| Compound | Case | Theory | Remark | Result |
|---|---|---|---|---|
| bare RuAl(110) | ordered monolayer of the thiol C4H10S (R-SH → RS* + ½ H2, R = butyl), 3.19 molecules per nm², 2 per cell | rev-vdW-DF2 | this kind of calculation missed its lab check; r2SCAN+rVV10's magnetism here may be an artefact; such changes were mostly too negative | coating-induced work function change -1.16 eV |
| SiF₃-N(SiH₃)₂ + H2O reaction in aqueous solution (Si–N cleavage, silicon nitride cluster model) | competing associative path, not the lowest found, 6 extra explicit waters, pure water | PBE0-D3(BJ)/SMD//B3LYP-D4 | this method missed its lab check; ωB97M-V's Si-N barriers are far below those from measured etch rates | effective activation Gibbs energy at 25 °C (maximum rise above the lowest preceding minimum, reactants included) 41.3 kJ/mol |